First-principles data

At the r2SCAN+rVV10 level, the reaction SiH3(g) + H* → SiH4(g) (abstraction by a radical) at a surface Si atom on hydrogen-terminated Si(110) surface (1.25 nm² cell) (remark: the surface has already gained unpaired spins) shows a ZPE(adsorbed state before reaction) − ZPE(separated reactants) of 0.07 eV.